Calculated properties

Within DFT (PBEsol), phosphorus on the Ni sublattice at the Σ3 (111)[1-10] symmetric tilt grain boundary in NiAl with the CsCl structure (1.76 at/nm² of solute) (remark: not checked against measurements) is found to have a segregation energy relative to the equivalent site in bulk NiAl (negative if bound), most stable site of -1.34 eV.